- TiPt3Cu2 (Cmmm): DFT (r2SCAN) interband part of Im ε(ω) at a photon energy of 0.5 eV 25, interband part of Im ε(ω) at a photon energy of 0.75 eV 23, interband part of Im ε(ω) at a photon energy of 1 eV 39, interband part of Im ε(ω) at a photon energy of 1.25 eV 34, interband part of Im ε(ω) at a photon energy of 1.5 eV 34, interband part of Im ε(ω) at a photon energy of 2 eV 29
- CoNi3Si4 (P21/m): DFT (r2SCAN) stiffness coefficient c11 319 GPa, stiffness coefficient c12 190 GPa, stiffness coefficient c13 97.5 GPa, stiffness coefficient c22 221 GPa, stiffness coefficient c23 157 GPa, stiffness coefficient c33 285 GPa
- tetragonal CH3CeO7S (P41, tetragonal): hybrid DFT (HSE06) largest sphere-integrated Ce moment magnitude 0.95 μB
- tetragonal Pd7AgP2 (I4/mmm, tetragonal): DFT (r2SCAN) E_f -0.38 eV atom⁻¹